{"formula": "hexagonal CaPt₃Cu₂", "sg": "P6/mmm", "case": "on the lattice of BaPt3Cu2", "xc": "AM05", "remark": "doubtful", "density of states within about 0.2 eV of the Fermi energy [states/eV per atom]": 0.609}
{"formula": "orthorhombic V₅Ni", "sg": "Cmmm", "case": "at 6 GPa", "xc": "N12", "density of states within about 0.2 eV of the Fermi energy [states/eV per atom]": 1.237}
{"formula": "trigonal Ta₄WC₂N₃", "sg": "P3m1", "xc": "r²SCAN", "density of states within about 0.2 eV of the Fermi energy [states/eV per atom]": 0.256}
{"formula": "cubic ZrVW₄", "sg": "F-43m", "xc": "HISS", "density of states within about 0.2 eV of the Fermi energy [states/eV per atom]": 0.390}